With MACE-MPA-0+D3(BJ) (machine-learned potential), we obtain for AlNbO4 (space group P-4m2) (remark: without LO-TO splitting) a highest optical phonon frequency at Γ of 707 cm⁻¹. With DFT (PBEsol), we obtain for HfSnO4 (space group Cmmm) (+2% biaxial strain in the (001) plane) (remark: without LO-TO splitting) a highest optical phonon frequency at Γ of 727 cm⁻¹. Calculations on BaGeO3 (space group Amm2) with MACE-MPA-0 (machine-learned potential) (remark: without LO-TO splitting) yield a highest optical phonon frequency at Γ of 691 cm⁻¹. With DFT (PBE), we obtain for Hf1 N2 Ru1 (space group P-6m2, #187) (remark: without LO-TO splitting) a highest optical phonon frequency at Γ of 579 cm⁻¹.